First-principles data

r2SCAN+rVV10 run on (111)-oriented germanium in which every top surface atom carries one H atom, etch step (*Ge)GeH3 + HCl(g) → *GeH + GeH3Cl(g) (HCl breaking the last Ge-Ge back bond), cell area 1.25 nm² finished: transition-state shift in the cell's outward dipole moment, referenced to the surface before the step = -0.40 e Å, Hirshfeld (stockholder) charge of the reacting chlorine atom in the activated complex = -0.34 e, Hirshfeld (stockholder) charge of the reacting hydrogen atom in the activated complex = -0.04 e, change in outward dipole moment per cell after the reaction step and removal of any gaseous product, relative to the surface before the step = -0.01 e Å
RPBE//rev-vdW-DF2 run on elementary step cyclo[C(CH(CH3)2)CHCHC(CH3)(O)CHCH]* + O* -> cyclo[C(C(CH3)2)CHCHC(CH3)(O)CHCH]* + OH* on the Ru(10-11) surface (remark: not checked against measurements) finished: surface reaction energy ΔE, each adsorbate in its own cell = 0.50 eV
r2SCAN-D4/SMD//B3LYP-D4 with no outer waters run on the aqueous equilibrium [TaO(OH)3(H2O)2] + C6H9NO6 ⇌ [Ta(C6H6NO6)(OH)2(H2O)] + 3 H2O, ligand, in any protonation state: nitrilotriacetate (remark: not checked against measurements, and ωB97M-V/SMD's mean absolute error on binding constants is 9.3 log units) finished: logarithm of the equilibrium constant (log_10 K) at 25 °C = 15.2
r2SCAN+rVV10 run on α-cristobalite SiO2(101) with 4.9 single silanols per nm², band of the rock of CH3 bonded to Al (mixed with the motion of the slab's own bonds; 3 modes per cell) at the reacting site after the step O-SiMe3* + AlMe3 → O-AlMe2* + SiMe4 (earlier: SiMe3(NMe2) binds at O-H and loses NMe2 as HNMe2), 1.6 nm² cell (remark: the product may have lower forms; less sure, as it couples to atoms that were held) finished: assigned motion's contribution to the vibrational band = 53 %
PBEsol on rescaled r2SCAN geometries run on Pd2Al3 [P-3m1], free-standing 1.03 nm diameter [10-10] nanowire, 38 atoms per repeat, as Al22Pd16, 300 K, current along the wire (remark: not checked against measurements) finished: ballistic conductance Gb = 2.98 G₀, ballistic conductance per unit cross-sectional area = 0.281 ×10¹⁵ S/m², ballistic conductance per unit area relative to bulk = 0.492, bulk-normalized conductivity (CRTA, same τ as bulk) = 0.196
rev-vdW-DF2//r2SCAN+rVV10 run on fluorinated monoclinic ZrO2(-111), with 18.0 F per nm², reaction Zr* + 4 F* + 3 CH3SH(g) → Zr vacancy + ZrF(SCH3)3(g) + 3 HF(g) at a top Zr atom (originally bonded to 6 F; already out on the surface, 6.4 Å from its lattice site), in a rebuilt form of the surface, 1.33 nm² cell (remark: r2SCAN+rVV10 missed its lab check on which materials etch; the surface has many rebuilt forms, and lower ones may exist; the surface is metastable, as it has a lower form) finished: energy change of the overall reaction per etched atom = 4.71 eV
r2SCAN on r2SCAN+rVV10 geometries run on amorphous Ga2O3, reaction Ga-O + HF → Ga-F + H-O of one molecule with one Ga-O bond, lowest found in a search over such bonds (remark: the same calculation in r2SCAN+rVV10 missed its lab check on reaction energies; a learned potential made the glass; the search is unsure in glasses with a metal; the attacked bond doesn't fully break) finished: ΔrE relative to the infinitely separated molecule and glass, negative if exoergic = -1.67 eV
CCSD(T)//ωB97X-D3(BJ) run on the gas-phase protolysis Al(C2H5)2F + HF → Al(C2H5)F2 + C2H6 finished: ΔH_rxn at 298 K = -197.1 kJ mol⁻¹
HISS run on hexagonal GaN, As_N-As_N, overall spin moment 1 μB when the defect charge is +1, 0 μB when it is 0 finished: generalised configuration coordinate offset ΔQ between the +1 and 0 charge states = 2.76 amu^½ Å, peak atomic displacement for the +1/0 charge-state pair = 0.15 Å
DFT-r2SCAN run on ZrSi2 [Cmcm, orthorhombic], C49 structure with c < a < b, shearing of (010) planes toward [100], other stresses fully relaxed finished: separation of the zirconium–silicon neighbours most extended by the load when sheared to 0% strain = 2.823 Å, separation of the zirconium–silicon neighbours most extended by the load when sheared to 1.4% strain = 2.840 Å, separation of the zirconium–silicon neighbours most extended by the load when sheared to 3.5% strain = 2.867 Å, separation of the zirconium–silicon neighbours most extended by the load when sheared to 7% strain = 2.918 Å, separation of the zirconium–silicon neighbours most extended by the load when sheared to 10.5% strain = 2.973 Å, separation of the zirconium–silicon neighbours most extended by the load when sheared to 14% strain = 3.036 Å
DFT-r2SCAN run on amorphous oxide with a metal composition of In:Ga:Zn = 2:3:1, O atom (bonded to 1 In and 3 Ga; 3.08 Å from the defect) at interstitial H (charge +1; as a hydroxyl; nearest metals Zn at 2.5 Å, In at 2.7 Å, Zn at 2.7 Å, In at 2.8 Å and Ga at 3.1 Å) (remark: not checked against measurements; a learned potential made the glass; includes a lasting rearrangement of the glass; without the cell's charged background, about 0.2 eV higher per unit of positive charge; with the core hole its sign may differ) finished: initial-state oxygen 1s core-electron binding energy minus its mean value in the film without defects = 0.93 eV, O 1s binding energy shift in the initial-state approximation, relative to the same atom without the defect = 0.13 eV
transition-state theory with Eckart tunneling on r2SCAN-D4//ωB97X-D3(BJ) (ωB97X-V for some structures) run on gas-phase conversion of RuO(NH2)2F2 to RuO(NH2)3F via protonolysis by NH3 with release of HF (remark: the same calculation in ωB97M-V missed its lab check on rates) finished: log10 of the bimolecular rate constant in cm³/(molecule·s) at 100 °C (high-pressure limit) = -16.6, log10 of the bimolecular rate constant in cm³/(molecule·s) at 200 °C (high-pressure limit) = -16.0, log10 of the bimolecular rate constant in cm³/(molecule·s) at 300 °C (high-pressure limit) = -15.6, log10 of the bimolecular rate constant in cm³/(molecule·s) at 400 °C (high-pressure limit) = -15.3
r2SCAN+rVV10 run on chlorinated monoclinic HfO2(-111), with 9.2 Cl per nm², reaction Hf* + 4 Cl* + CNCH3(g) → Hf vacancy + HfCl4(CNCH3)(g) at a top Hf atom (originally bonded to 4 O and 3 Cl), 1.31 nm² cell (remark: not checked against measurements; includes the strain of a crowded layer; may include a rearrangement of the surface) finished: energy change of the overall reaction per etched atom = 0.66 eV
r2SCAN+rVV10 run on parallel bilayer of CdI2-type ZnBr2 on HfSe2 with its upper layer shifted 5/6 of the cell's long diagonal from AbC CaB stacking, heterostructure strained to a common lattice, labels start at the bottom plane, capital letters mark anions, AbC AbC stacking sits at 1/3 (remark: not checked against measurements) finished: ΔE relative to AbC AbC stacking = 41.95 meV per unit cell, perpendicular distance between facing atomic planes of neighbouring layers = 3.572 Å, potential step (top vacuum minus bottom vacuum) = 83.6 mV
r2SCAN+rVV10 run on unsupported (101) slab of rutile GeO2 (space group P42/mnm) containing 6 cation layers, in-plane cell optimized, areas taken as A0 (as cut), no surface passivation (remark: not checked against measurements) finished: average Bader charge per cation in cation layer 1 from each surface, both sides averaged = 2.46 e, average Bader charge per cation in cation layer 2 from each surface, both sides averaged = 2.60 e, average Bader charge per cation in cation layer 3 from each surface, both sides averaged = 2.60 e
DFT-HSE06 run on diamond cubic Si [Fd-3m], Sn on Si's site next to interstitial Cr, charge +1, spin 5/2, about C2v symmetry, nucleus: Sn with 4 Si at 2.52 to 2.61 Å and 1 Cr at 2.84 Å, part of the defect, 2.84 Å from the atom with the most spin finished: spin density integrated over the atom's Voronoi cell = 0.048 electrons, atomic s spin population ρs (PAW sphere) = -0.002 electrons, integrated p spin density inside the atomic PAW sphere = 0.013 electrons, d-projected spin magnetization within the atom's PAW sphere = 0.006 electrons, f-orbital spin population in the atom's PAW sphere = 0.001 electrons
r2SCAN molecular dynamics run on WS2, recoiling W atom, 2H polytype, bonded to 6 S, 150-atom cell at 0 K, at r2SCAN+rVV10's lattice, kicked along [1 -0.71 -0.29 -0.73], 24° from pointing at a bonded neighbour, on a line that passes 1.0 Å from the S atom 2.2 Å ahead finished: max. KE of any other atom (E_PKA = 6.91 eV) = 1.4 eV, max. KE of any other atom (E_PKA = 11.9 eV) = 2.7 eV, max. KE of any other atom (E_PKA = 17.2 eV) = 3.9 eV, max. KE of any other atom (E_PKA = 18.8 eV) = 4.3 eV, max. KE of any other atom (E_PKA = 20.6 eV) = 4.8 eV
PBEsol ΔSCF on r2SCAN+rVV10 geometries run on OH/H-terminated Si0.5Ge0.5(100) (OH on Si and H on Ge of each dimer, alternating sides along the row), C atom (in C8H25N4Zr; bonded to 3 H and N; one of 8 alike) of reacted Zr(NMe2)4 (turned into C8H25N4Zr (with H from the slab, on O)), surface concentration Γ = 0.82 nm⁻² (remark: not checked against measurements; one random arrangement of the alloy; other products may be lower) finished: ΔEB C 1s relative to Zr(NMe2)4 in the gas phase, C with 3 H and N neighbours, averaged over 8 atoms = -0.62 eV
DFT-r2SCAN run on amorphous In-Ga-Zn oxide (In:Ga:Zn = 1:3:6), O atom (bonded to 2 Ga and 1 Zn; 3.78 Å from the defect) at an O vacancy holding one H (charge +1; as H on metal; the missing O was bonded to 1 In, 1 Ga and 2 Zn; nearest metals Zn at 1.9 Å, Zn at 2.0 Å, Ga at 2.4 Å, In at 2.4 Å and Zn at 2.9 Å) (remark: not checked against measurements; a learned potential made the glass; without the cell's charged background, about 0.2 eV higher per unit of positive charge; with the core hole its sign may differ) finished: initial-state oxygen 1s core-electron binding energy minus its mean value in the film without defects = 0.17 eV, O 1s binding energy shift in the initial-state approximation, relative to the same atom without the defect = -0.01 eV
DFT-HSE06 run on hexagonal BN, Va_B, overall spin moment 2 μB when the defect charge is -1, 1 μB when it is -2 finished: (−1/−2) thermodynamic transition level above the valence band edge = 3.88 eV, (−1/−2) thermodynamic transition level below the conduction band edge = 1.67 eV
HSE06 ΔSCF on r2SCAN geometries run on amorphous ternary oxide containing indium and gallium in a mole ratio of 1 to 2, Ga atom (neighbours O at 1.78, 1.82, 1.86 and 1.87 Å; nearest metal In at 3.04 Å), non-defective cell, melt-quench realization 8 (remark: not checked against measurements; a learned potential made the glass) finished: Ga 2p BE shift vs. mean Ga BE of the defect-free film = -0.44 eV
HSE06-D3(BJ)//r2SCAN+rVV10 run on α-AlF3(01-12) with one added AlF3 unit, reaction Al* + 3 F* + 3 Hdmae(g) → Al(dmae)3(g) + 3 HF(g) (dmae = 2-dimethylaminoethoxide) at the added Al atom (originally bonded to 5 F), 1.92 nm² cell (remark: r2SCAN+rVV10 missed its lab check on which materials etch) finished: energy change of the overall reaction per etched atom = 2.99 eV
r2SCAN on HSE06 geometries run on 2H-AlN, Fe_Al, charge +1, spin 2, about C3v symmetry, nucleus: Al with 4 N at 1.87 to 1.95 Å, 3.12 Å from the atom with the most spin, mean of 3 alike finished: e²qQ/h of ²⁷Al = 6.05 MHz, spin density integrated over the atom's Voronoi cell = 0.009 electrons
HSE06 on r2SCAN geometries run on In-substituted GaN (P63mc, Ga-site dopant fraction 2.78%, dopant concentration 1.2×10²¹ cm⁻³), regularly spaced neutral dopants, constrained to the pristine r2SCAN cell, no SO coupling (remark: not checked against measurements) finished: number of free charge carriers in the host bands per impurity atom = 0.00, calculated band gap Eg of the undoped host = 3.199 eV, calculated gap between occupied and unoccupied bands of the doped supercell at the sampled k-points = 3.144 eV
PBE0-D3(BJ)/SMD//B3LYP-D4 run on H3PO4-promoted Si–O bond cleavage by water in the zirconium silicate cluster Si(OH)3-OZr(OH)3 in aqueous solution, associative pathway, 3 additional explicit waters, etchant concentration 1 mol/L (remark: this method missed its lab check; includes the metal's uptake of water; the metal may hold too few waters; forms with a further bridge, which can be much lower, were left out) finished: ΔG(separated reactants → Si-O cleavage TS3) at 25 °C = 25.1 kJ mol⁻¹
HSE06 (relaxed in HSE06) + transition-state theory with r2SCAN prefactors run on H interstitial in amorphous In-Ga-Mg-O (In:Ga:Mg = 1:1:1), model 6 (154 atoms/cell) (remark: a learned potential made the glass; the activation energy is too high, to judge by measurements on In-Ga-Zn oxides) finished: log10 of the defect diffusivity in cm²/s, charge +1, 100 °C = -17.7, log10 of the defect diffusivity in cm²/s, charge +1, 200 °C = -14.2, log10 of the defect diffusivity in cm²/s, charge +1, 300 °C = -11.9, log10 of the defect diffusivity in cm²/s, charge +1, 400 °C = -10.4
rev-vdW-DF2 run on HCOO(ads) on PF3-precovered Ir(111) with a PF3 areal density of 2.9 × 10^14 cm⁻², supercell area of 1.03 nm² (remark: this method missed its lab check on clean surfaces) finished: energy of formation from H2O(g), CH4(g) and H2(g) = 1.13 eV, adsorption energy difference from the bare surface (positive if weaker) = 0.02 eV
r2SCAN-D4/SMD//B3LYP-D4 run on Ge–Ge bond scission in GeH(GeH3)(OH)-GeH3 (Ge cluster model) by aqueous OH⁻ in the presence of N(CH3)4⁺, 3 extra explicit H2O, [preassociated etchant] = 1 M, associative mechanism (remark: this method missed its lab check) finished: free energy of the pre-reaction complex with respect to the isolated reactants at 25 °C = 3.1 kJ mol⁻¹, free energy of TS1 (Ge–O formation with H transfer) relative to the isolated reactants at 25 °C = 32.6 kJ mol⁻¹, ΔG of the first intermediate (adduct) vs. separated reactants at 25 °C = 26.6 kJ mol⁻¹, G(INT2) − G(separated reactants) at 25 °C (bond broken, new group on the center) = 46.3 kJ mol⁻¹, free energy of the H-transfer transition state TS3 relative to the isolated reactants at 25 °C = 55.8 kJ mol⁻¹, Gibbs free energy of the product complex relative to the separated reactants at 25 °C = 4.8 kJ mol⁻¹
DFT-r2SCAN run on diffusion of the pair of substitutional W and a vacancy on Al sites along the Σ5 (210)[001] symmetric tilt grain boundary in L12 Al3Sc (remark: not checked against measurements) finished: segregation energy of the defect from the Al3Sc lattice interior (negative = trapped at the boundary) = -1.33 eV
DD-RSH-CAM run on ordered GeSe0.75S0.25 [P-1, triclinic], Mo_Ge, ordered alloy, 2i site coordinated by 1 S and 2 Se, mean distance 2.53 Å (remark: less sure for a partly filled d or f shell; a charge may not be stable) finished: (−1/−2) thermodynamic transition level above the valence band edge = 1.35 eV, (−1/−2) thermodynamic transition level below the conduction band edge = 0.07 eV
harmonic transition-state theory on RPBE//rev-vdW-DF2 run on CH3CH2CH2* dissociation to CH3CHCH2* and H* on Mo/Si-terminated t-MoSi2(110) finished: log10(kf/s⁻¹) at 200 °C = 3.2, log10(kf/s⁻¹) at 300 °C = 5.1, log10(kf/s⁻¹) at 400 °C = 6.5, log10 kb (s⁻¹ per site, unit coverages) at 300 °C = 6.1
HSE06 on r2SCAN geometries run on amorphous oxide with a metal composition of In:Ga:Zn = 1:4:1, Ga atom (with a share of the trapped electrons; neighbours O at 1.90, 1.95 and 1.97 Å; nearest metal Ga at 2.46 Å; 1.67 Å from the defect) at an O vacancy (charge 0; the missing O was bonded to 3 Ga; nearest metals Ga at 1.4 Å, Ga at 1.7 Å, Ga at 2.0 Å, Ga at 3.3 Å and Ga at 3.7 Å) (remark: such values missed their lab check; a learned potential made the glass; includes a lasting rearrangement of the glass) finished: gallium-71 quadrupolar coupling C_Q = -27.7 MHz, quadrupolar asymmetry = 0.86